At the r2SCAN meta-GGA level, the (110) facet of NaCl-type PaN (outermost layer PaN, subsurface PaN) shows a surface energy per unit area of 2.38 J m⁻².

According to r²SCAN+rVV10 with HSE06 band edges, an antimony-for-tin substitution (Sb_Sn) in ordered Sn0.125Ge0.875Te [R3m] (remark: further charges may be stable) has a number of unpaired electrons per defect of charge +1 of 0.00 and a number of unpaired electrons per defect of charge 0 of 1.